Computed values

MnS₂, neutral V_S in a sheet, calculated in a cell of 36 atoms by HISS (remark: doubtful: this k-mesh is coarse for a metal) → E_vac − EF 6.46 eV
monoclinic In₆GaAlN₈ in Cm, neutral V_In (site 4 of 6), calculated in a cell of 32 atoms by DFT-PBEsol → computed energy separation between the highest filled and lowest empty states 0.000 eV
triclinic AuCoF₆ in P-1 by PBEsol+DMFT → largest long-lived d-shell local moment in the paramagnetic state 3.774 μ_B, largest unscreened (instantaneous) d-shell local moment 3.802 μ_B
rhombohedral Sc₄AgZn₂Al in R-3m, neutral V_Zn, 32-atom cell, chemical potentials of the pure elements by vdW-DF3-opt2 (remark: doubtful: it includes the strain energy of another functional's geometry) → formation energy 1.70 eV
SiGe in Cm, (010) surface, 5.9 Å film, hydrogen-capped by MACE-MPA-0 (machine-learned potential) → surface formation energy with respect to the bulk and H₂ molecules 0.186 J/m²
Ba3Pd2Zn4 in C2/m, (001) surface, 8.8 Å film by DFT (r2SCAN) (remark: doubtful) → density of electronic states g(E) within roughly 0.2 eV on either side of the Fermi level 0.706 states/eV per atom
SrZnBiH in P3m1, (11-20) surface, 11.2 Å film by hybrid DFT (HSE06) → γ_surf 0.52 J/m²
orthorhombic Hf₂TiN₂O₃ in Amm2 by DFT (r2SCAN) → lattice parameter along the a axis 10.42 Å, length of lattice vector b 3.934 Å, lattice parameter c 10.20 Å, ρ 7.640 g cm⁻³, average nearest-neighbor distance ⟨dNN⟩ 2.029 Å, average nearest-neighbor distance around Ti (CN = 6) 2.066 Å
orthorhombic Mg₄La₂PtCu(010) slab in Amm2, 6.5 Å thick by DFT-PBEsol → γ_surf 1.04 J/m²
tetragonal Ag₃SiTe₄ in I-42m, I_Te, 1-in-16 replacement by hybrid DFT (HSE06) (remark: doubtful: it includes the strain energy of another functional's geometry) → energy of substitution -0.62 eV
tetragonal Ba₂SrMnS₅O in I4mm by DFT (r2SCAN) (remark: doubtful: it includes the strain energy of another functional's geometry) → mixing enthalpy with respect to Fm-3m Ba₂SrMnO₆ and Fm-3m Ba₂SrMnS₆ -6.348 meV/atom
monoclinic ZrCoSi(010) slab in P2₁/m, 5.7 Å thick by DFT (r2SCAN) → E_vac − EF 4.22 eV
triclinic Hf₂Zr₅TaON₇ in P1, dopants far apart by DFT-PBEsol → density of electronic states g(E) within roughly 0.4 eV on either side of the Fermi level 0.309 states/eV per atom
AgP₂VS₆, 2D slab by DFT-PBEsol (remark: not the ground state; doubtful: the moment doesn't fit the electron count, so bands are partly filled on this k-mesh) → density of electronic states g(E) within roughly 0.4 eV on either side of the Fermi level 0.303 states/eV per atom, spin polarisation of the electronic states near the Fermi level 20.23 %, largest local spin magnetic moment μ_spin 1.147 μ_B
Co6Ni3Cu in Amm2, (110) surface, 7.6 Å film by hybrid DFT (HSE06) (remark: doubtful: the run may have ended in a false, metastable or unconverged electronic or spin state) → density of electronic states g(E) within roughly 0.2 eV on either side of the Fermi level 0.138 states/eV per atom, spin polarisation of the electronic states near the Fermi level 9.73 %, largest local spin magnetic moment μ_spin 2.233 μ_B
monoclinic MgO₈Cl₂ in P2₁/c, neutral V_O (site 1 of 4), 44-atom cell, chemical potentials of the pure elements by DFT (LDA) (remark: doubtful: it includes the strain energy of another functional's geometry) → formation energy 1.02 eV
rhombohedral Sc₃IrO(10-10) slab in R-3c, 7.0 Å thick by SevenNet-0 (machine-learned potential) → γ_surf 0.84 J/m²
trigonal ScIn₄GaN₆ in P3, neutral V_In (site 1 of 2), calculated in a cell of 36 atoms by GAM → total magnetization of the cell 3.001 μ_B, largest local spin magnetic moment μ_spin 0.585 μ_B
monoclinic Sr₆SeTe₅ in C2/m by hybrid DFT (HSE06) → volume 36.4 Å^3/atom
hexagonal La₂CuAl₃ in P6₃/mmc, neutral V_Cu, 36-atom cell, chemical potentials of the pure elements by PET-OMAD-S (machine-learned potential) → formation energy 1.46 eV
Hf4NiAl in P4/mcc, (101) surface, 6.1 Å film by DFT-PBEsol → density of electronic states g(E) within roughly 0.2 eV on either side of the Fermi level 1.235 states/eV per atom
monoclinic ordered Ga₀.₂₅Al₀.₇₅Sb in Pm, In_Ga, 1-in-4 replacement by DFT-PBEsol → energy of substitution 0.11 eV
orthorhombic BaSn₂O₃ in Imma by optPBE-vdW → volume 22.3 Å^3/atom
cubic YGaF₆ in Fm-3m, neutral V_F, 32-atom cell, chemical potentials of the pure elements by vdW-DF2 (remark: doubtful: it includes the strain energy of another functional's geometry) → formation energy 5.88 eV